[LAK on r2SCAN geometries] amorphous Ga-Zn mixed oxide with a molar Ga-to-Zn ratio of 5:1, O atom (bonded to 3 Ga at 1.87 to 2.02 Å), quenched sample no. 8, free of defects (remark: such values missed their lab check; a learned potential made the glass): electric quadrupole coupling constant C_Q of the O-17 nucleus = 6.09 MHz
[r2SCAN on HSE06 geometries] AlN, defect pair of a germanium atom occupying an aluminum lattice site and a carbon atom occupying a nitrogen lattice site, charge -1, spin 1/2, about Cs symmetry, nucleus: C with 1 Ge at 1.91 Å and 3 Al at 1.93 to 1.95 Å, part of the defect, 1.91 Å from the atom with the most spin (remark: this charge is never the stable one): Voronoi spin population of the atom = 0.002 electrons
[HSE06-D3(BJ)//r2SCAN+rVV10] germanium (100) surface in the 2×1 reconstruction with one bromine atom at each end of every dimer, etch step (*Ge)2GeBr2 + HCl(g) → (*Ge)GeBr2Cl + *GeH (HCl breaking the Ge-Ge back bond; once the site has reacted with 1 Br2), cell area 1.28 nm² (remark: not checked against measurements; includes the strain of a crowded layer; one ligand starts as a bridge to another atom; other bonds change too): E(product) − E(separated reactants) = -0.26 eV
[optB88-vdW//rev-vdW-DF2] the reaction RhF6* → RhF5* + F* on Rh(111) precovered with 5.0 C2H5 per nm², 1.01 nm² cell (remark: the same calculation in rev-vdW-DF2 missed its lab check on clean surfaces' barriers; any barrier to entering the layer is left out): transition-state energy referenced to the vapor-phase reactant = -3.73 eV
[LAK on r2SCAN geometries] a-In–Ga–Zn–O with cation ratio In:Ga:Zn = 1:1:2, O atom (bonded to 1 Ga and 2 Zn; 3.29 Å from the defect) at an O vacancy (charge 0; the missing O was bonded to 1 Ga and 2 Zn; nearest metals Zn at 1.6 Å, Ga at 1.6 Å, Zn at 2.1 Å, Zn at 3.3 Å and Ga at 3.3 Å) (remark: such values missed their lab check; a learned potential made the glass; includes a lasting rearrangement of the glass): electric quadrupole coupling constant C_Q of the O-17 nucleus = 4.45 MHz
[LAK on r2SCAN geometries] amorphous In-Ga mixed oxide with a molar In-to-Ga ratio of 1:2, O atom (bonded to 1 In and 2 Ga; 2.84 Å from the defect) at interstitial H (charge +1; as a hydroxyl; nearest metals Ga at 2.4 Å, Ga at 2.5 Å, In at 3.0 Å, Ga at 3.2 Å and Ga at 3.3 Å) (remark: such values missed their lab check; a learned potential made the glass; includes a lasting rearrangement of the glass): electric quadrupole coupling constant C_Q of the O-17 nucleus = 5.13 MHz
[ωB97X-D3(BJ)] gaseous V(N(CH3)2)3(NH2NH): electric dipole magnitude = 2.18 D
[ωB97M-V//ωB97X-D3(BJ)] gas-phase abstraction Mo((CH3)3CN)2(N(CH3)2)2 + OH → Mo(CH3C(CH2)(CH3)N)((CH3)3CN)(N(CH3)2)2 + H2O: Eckart transmission coefficient for the highest-energy transition state at 100 °C = 1, Eckart transmission coefficient for the highest-energy transition state at 200 °C = 1, Eckart transmission coefficient for the highest-energy transition state at 300 °C = 1, Eckart transmission coefficient for the highest-energy transition state at 400 °C = 1
[PBEsol on r2SCAN geometries] interstitial Y in PSG, P/Si = 0.125, midgap Fermi level (remark: not checked against measurements; the glass is a bond-switching model): most stable charge state = 1 e
[r2SCAN meta-GGA] an In vacancy near the interface of Al2O3 on In0.5Ga0.5As(110), 2.6 Å into the In0.5Ga0.5As from interface 2, the lower (110) face of In0.5Ga0.5As against Al2O3, at a site bonded to 4 As (remark: one site in one model; one charge is only metastable; includes a wider rearrangement of the stack; the carrier is trapped on other atoms nearby; the defect moves or rebonds away from this site; not converged with the cell's size; an unsure charge correction; the same calculation in HSE06 missed its lab check): E(-1/-2) − EV, with EV of In0.5Ga0.5As = 0.78 eV
[r2SCAN meta-GGA] amorphous In-Zn oxide (In:Zn = 1:1), O atom (bonded to 1 In and 3 Zn; 3.87 Å from the defect) at an O vacancy (charge 0; the missing O was bonded to 1 In and 3 Zn; nearest metals In at 1.5 Å, Zn at 1.9 Å, Zn at 2.2 Å, Zn at 2.9 Å and Zn at 3.3 Å) (remark: not checked against measurements; a learned potential made the glass; with the core hole its sign may differ): initial-state O 1s core-level shift (CLS) from the mean O binding energy in the defect-free film = -0.36 eV, initial-state ΔBE(O 1s) vs. the same atom without the defect = -0.06 eV
[ωB97M-V/C-PCM//B3LYP-D4] splitting of the Si–Br bond in Si(SiH3)3–Br (a cluster mimicking Si after halogen-based etching) by molecular water under aqueous conditions, model with 2 extra explicit waters, reacting associatively in pure water (remark: this method missed its lab check; no saddle was found, so a constrained structure stands in for it): G_rel of the 1st TS (forming Si–O bond, 25 °C, zero at separated reactants) = 30.3 kJ mol⁻¹
[PBEsol on HSE06 geometries] C in #227, defect pair of substitutional boron and substitutional aluminum, defect charge -1, electron spin 1/2, point symmetry close to C_3v: spin population summed over all Al atoms = 0.16 electrons, spin population summed over all B atoms = 0.42 electrons, spin population summed over all C atoms = 0.42 electrons
[HSE06 on r2SCAN+rVV10 geometries] La/Sc co-doped CaTiO3 perovskite (4 La replacing Ca and 4 Sc replacing Ti per 8 f.u.), one SQS supercell, lattice and ions fully relaxed (remark: not checked against measurements; the perovskite cell's tilts and polarity may come from its cation order): total energy minus the combined energy of 0.5 CaTiO3 and 0.5 LaScO3, each in the perovskite structure = 67.1 meV per formula unit
[HSE06-D3(BJ) on r2SCAN+rVV10 geometries] one B atom on free-standing pristine monolayer 1H-WS2 (remark: barely checked against measurements; a lower state that displaces an atom of the sheet isn't counted): E(host) + E(free atom) − E(host + atom) at the lowest-energy site = 2.16 eV
[r2SCAN on PBEsol geometries] ZrSi2 in #63, antisite mixing between the sublattices, chemical long-range order 0.76 on a scale from 0 for random to 1 for ordered (remark: the lattice partly rebuilt itself on relaxing): N(EF) = 0.29 states/(eV atom), energy per atom relative to the perfect crystal = 0.232 eV per atom